DFT results

| crystal | space group | method | remark | E_f [eV per atom] | experiment |
|---|---|---|---|---|---|
| Sr2CuAuO4 | P4/mmm, tetragonal | MACE-MPA-0 (machine-learned potential) | - | -1.73 | - |
| W2V2CN3 | Pm, monoclinic | LDA | doubtful: it includes the strain energy of another functional's geometry | -0.72 | - |
| CaV2O6 | C2/m | vdW-DF2 | - | -2.98 | formation enthalpy -2329.3 kJ/mol, or -2.6824 eV/atom (single crystal, 298 K) |
| ZrNi2Si2 | I4/mmm | r2SCAN | - | -0.85 | - |